Computed values

| compound | space group | functional | imaginary part of the dielectric constant due to interband transitions at 0.5 eV | imaginary part of the dielectric constant due to interband transitions at 0.75 eV | imaginary part of the dielectric constant due to interband transitions at 1 eV | imaginary part of the dielectric constant due to interband transitions at 1.25 eV | imaginary part of the dielectric constant due to interband transitions at 1.5 eV | imaginary part of the dielectric constant due to interband transitions at 2 eV |
|---|---|---|---|---|---|---|---|---|
| ScPd2Au2 | C2/m | DFT-r2SCAN | 64 | 42 | 27 | 18 | 18 | 18 |